Computed values

Within r2SCAN, Na2Sc2Ti3SnO12 in R3 is found to have an energy of mixing from NaScTi2O6 and NaScSn2O6 in the R3 structure of 17.43 meV/atom.